Calculated properties

Compound	Space group	Theory	Remark	Energy of mixing from NaH3SO5 and NaH3SeO5 in the Cc structure [meV/atom]
Na2H6SeSO10	P1	LDA	doubtful: it includes the strain energy of another functional's geometry	0.550